With r2SCAN+rVV10, we obtain for a surface Mg atom (bonded to 5 O; 1.1 Å below the adsorbate-free surface's top heavy atom; one of 3 alike) beside the adsorbed product of the step OH* + EtSH → SEt* + H2O on MgO(111) (hydroxylated, bridging OH: 13.1 nm⁻²) (coverage 1.09 per nm²) (remark: the product may have lower forms) a shortest Mg–O bond of 2.00 Å and a longest Mg–O bond length of 2.08 Å.